{"formula": "LuScAs2O8", "sg": "I-4m2", "xc": "DFT-PBEsol", "ΔE_f [eV per atom]": -2.36}
{"formula": "orthorhombic calcium trisulfide", "sg": "Aea2", "xc": "DFT-PBEsol", "ΔE_f [eV per atom]": -1.04}
{"formula": "trigonal BaSr2TiSn2O9", "sg": "P3m1", "xc": "DFT-HSE06", "ΔE_f [eV per atom]": -2.58}
{"formula": "triclinic HfZrTiTe3S3", "sg": "P1", "xc": "r²SCAN+D3(BJ)", "ΔE_f [eV per atom]": -1.34}
{"formula": "Nb2AlSiGe", "sg": "Imm2", "xc": "BLYP", "remark": "doubtful: it relaxed to a cell whose proportions differ from the given one's by over 8%", "ΔE_f [eV per atom]": -0.15}
{"formula": "Rh5Cu", "sg": "P4/mmm", "xc": "r²SCAN+SOC", "ΔE_f [eV per atom]": 0.04}
{"formula": "tetragonal YCo2SiSb", "sg": "I4mm", "xc": "DFT-PBEsol", "ΔE_f [eV per atom]": -0.66}
{"formula": "LiNbO3-type zinc metastannate", "xc": "DFT (LDA)", "remark": "doubtful: it includes the strain energy of another functional's geometry", "ΔE_f [eV per atom]": -1.87}
{"formula": "rhombohedral ordered Ba0.5Sr0.5TeO4", "sg": "R-3", "xc": "DFT-PBEsol", "ΔE_f [eV per atom]": -1.65}
{"formula": "Ca2GaSi", "sg": "Amm2", "xc": "DFT-r2SCAN", "ΔE_f [eV per atom]": -0.60}
{"formula": "orthorhombic Pb2SrS3", "sg": "Immm", "xc": "DFT (LDA)", "ΔE_f [eV per atom]": -1.18}
{"formula": "tetragonal ScCu5S", "sg": "P4/mmm", "xc": "DFT-PBEsol", "ΔE_f [eV per atom]": -0.02}
{"formula": "WTi3N4", "sg": "Pmm2", "xc": "DFT-r2SCAN", "ΔE_f [eV per atom]": -1.43}
{"formula": "LuAlTa2O8", "sg": "P2/m", "xc": "SCAN", "remark": "doubtful: it includes the strain energy of another functional's geometry", "ΔE_f [eV per atom]": -3.30}
{"formula": "orthorhombic Cr2Ni", "sg": "Fmmm", "xc": "DFT-PBEsol", "ΔE_f [eV per atom]": 0.04}
{"formula": "tetragonal lanthanum orthoantimonate", "sg": "I41/a", "xc": "SevenNet-l3i5+D3(BJ) (machine-learned potential)", "ΔE_f [eV per atom]": -2.42}